Computed values

Calculations on a sheet of Sc2Sb2Se3STe2 with PET-MAD-S 1.6 (machine-learned potential) yield a ΔHf of -0.97 eV per atom.
Calculations on a (11-20) film of AlB2 (about 8 Å thick) with WC yield an electron work function of 4.95 eV.
Calculations on PtCuAl4 (space group I422) with DFT-PBE yield a mean density of states in a window of roughly ±0.4 eV centred on EF of 0.365 states/eV per atom.
With PBE+D3(BJ), we obtain for ordered Sb2S1.5Te1.5 (space group C2/m) a V/N of 27.6 Å^3/atom.
With DFT (LDA), we obtain for a (11-20)-oriented surface of SnPbSSe (space group P3m1) (8.1 Å thick film) (remark: doubtful: the cells may differ in a second way, such as a distortion that only some of them made, so their differences needn't come from the stated change) an electron affinity χ of 4.11 eV.
With PET-OMAD-S (machine-learned potential), we obtain for In2GaAlAsP3 (space group Cm) a GH of 33.31 GPa, a polycrystalline Young's modulus (Hill) of 86.02 GPa, a ΔH_mix relative to In2GaAlAs4 (Cm) and In2GaAlP4 (Cm) of 1.568 meV atom⁻¹, a Poisson's ratio from the Hill-averaged bulk and shear moduli of 0.291, a calculated Vickers hardness (empirical relation) of 5.030 GPa and a polycrystalline P-wave velocity of 5.072 km s⁻¹.
Calculations on ordered Ge0.5Si3.5C (space group Cm) with PET-OMAD-S (machine-learned potential) yield a GH of 68.23 GPa, a polycrystalline Young's modulus (Hill) of 171.1 GPa, a highest Γ-point phonon frequency of the simulation cell of 758.9 cm^-1, a ΔH_mix relative to Ge3Si7 (Imm2) and C3Si7 (Imm2) of 88.08 meV atom⁻¹, a Poisson's ratio from the Hill-averaged bulk and shear moduli of 0.254 and a calculated Vickers hardness (empirical relation) of 10.30 GPa.
With DFT-PBEsol, we obtain for a neutral vacant ruthenium site (Va_Ru) in RuCuAl (space group F-43m) (pure-element reservoirs, 24-atom supercell) a defect formation enthalpy ΔHf of -0.72 eV.
Calculations on a (100)-oriented surface of ZrGa2-type TiAl2 (5.9 Å thick film) with r2SCAN+D3(BJ)-ATM yield a surface energy of 2.08 J m⁻².
Calculations on a (11-20)-oriented surface of MgZnPI (space group P3m1) (8.5 Å thick film) with hybrid DFT (HSE06) yield a computed VBM–CBM gap of 2.50 eV.
Calculations on the (0001) surface of AuAg2 (space group P-3m1) (21.7 Å film) with DFT-PBEsol (remark: doubtful: it includes the strain energy of another functional's geometry) yield a surface energy of 1.08 J m⁻².
With DFT-PBEsol, we obtain for moncheite (PtTe2) a mean density of states in a window of roughly ±0.4 eV centred on EF of 0.380 states/eV per atom.